Computed values

Crystal  Case  Method  Remark  Result
α-quartz GeO2  Hf_Ge–Hf_Ge pair, charge +1, spin 1/2, about C1 symmetry, nucleus: Ge with 4 O at 1.73 to 1.74 Å, 3.36 Å from the atom with the most spin  r²SCAN on HSE06 geometries  a lower, rearranged state exists; the sign means little, as η is near 1  CQ(⁷³Ge) -15.3 MHz
hexagonal La2O3  Ge_La center, charge 0, spin 1/2, about C3v symmetry, nucleus: Ge with 4 O at 1.89 to 1.93 Å, part of the defect and with the most spin  HSE06  this charge is never the stable one  CQ(⁷³Ge) 23.1 MHz; η 0.00; integrated spin magnetization in the atom's Voronoi volume 0.436 electrons; s-orbital spin population in the atom's PAW sphere 0.196 electrons; PAW-sphere p spin population of the atom 0.084 electrons; Nd↑ − Nd↓ in the atom's PAW sphere 0.009 electrons